CsPdO₆I in P312 by MACE-MPA-0 (machine-learned potential) (remark: without LO-TO splitting) → highest Γ-point phonon frequency 586 1/cm
2H-MoSe2 in P63/mmc, Rh substituting for Mo, 1 in 8 by LDA (remark: doubtful: the moment doesn't fit the electron count, so bands are partly filled on this k-mesh) → M_tot per cell 1.373 μ_B, largest on-site spin moment 0.407 μ_B
CaPS3 in P21/c by HSE12s → theoretical widest gap in the density of states around E_F 4.368 eV, theoretical energy gap between occupied and unoccupied states 4.368 eV
barium silver nickel fluoride BaAgNiF₆ in C2 by PET-OMat-S+D3(BJ) (machine-learned potential) → mean atomic volume 16.9 Å3/atom